Computed values

r²SCAN ΔSCF on r²SCAN+rVV10 geometries predicts that an O atom (in C5MoO5; bonded to C, and to Co of the surface; one of 2 alike) of the adsorbed product of the step Mo(CO)6 → Mo(CO)5* + CO* on bare Co(0001) (coverage 1.19 per nm²) (remark: its lab check passed, but had no case like this; the product may have lower forms) has an E_B(O 1s) (E_F = 0, calibrated to one experimental line) of 530.94 eV.

r²SCAN ΔSCF on r²SCAN+rVV10 geometries predicts that an O atom (in C4H10AlO; bonded to C and Al, and to Zn of the surface) of the adsorbed product of the step AlMe2(OiPr) → AlMe(OiPr)* + Me* on bare wurtzite ZnO(101̄0) surface (coverage 0.75 per nm²) (remark: its lab check passed, but had no case like this; the product may have lower forms) has an O 1s binding energy (referenced to the vacuum level of the adsorbate-free surface, calibrated to one measured line) of 536.86 eV, a ΔBE(O 1s) vs. the substrate peak of 1.39 eV, an initial-state O 1s chemical shift referenced to the substrate signal of 0.41 eV and a relaxation contribution to the O 1s chemical shift with respect to the substrate peak of 0.98 eV.